Simulation summary

When an O atom (neighbours Ga at 1.92 Å (which has 4 O), Zn at 1.96 Å (4 O), Zn at 2.07 Å (4 O), Zn at 2.08 Å (4 O); 2.9 Å from the defect) at an O vacancy (charge +2; the missing O was bonded to 2 In and 2 Zn; nearest metals In at 2.4 Å, Zn at 2.4 Å, In at 2.4 Å, Zn at 2.5 Å and Zn at 3.2 Å) in a-InGaZnO<sub>4</sub> (cooling rate 270 K/ps) is calculated with HSE06 on r2SCAN geometries (remark: such values missed their lab check; a learned potential made the glass), the oxygen-17 quadrupolar coupling C_Q is -3.29 MHz and the quadrupolar asymmetry parameter η<sub>Q</sub> is 0.50.